Simulation summary

Within PET-OMat-S (machine-learned potential), a neutral P interstitial in In5AlP6 [C2] (36-atom cell, from the pure elements) is found to have an energy of formation of 2.69 eV. Within TM, the neutral Fe vacancy in FePSe [P2₁/c, monoclinic] (supercell size: 48 atoms, reference: pure elements) (remark: doubtful: it includes the strain energy of another functional's geometry) is found to have an energy of formation of 3.11 eV. Within DFT-PBEsol, a neutral Nb vacancy (site 2 of 3) in Hf5Nb3CN7 [Pm] (32-atom cell, from the pure elements) is found to have an energy of formation of 2.38 eV. Within r2SCAN+SOC, a neutral Pd-on-Zn antisite defect in Sc₄Ir₂PdZn [R-3m, rhombohedral] (supercell size: 32 atoms, reference: pure elements) (remark: doubtful: it includes the strain energy of another functional's geometry) is found to have an energy of formation of -1.01 eV.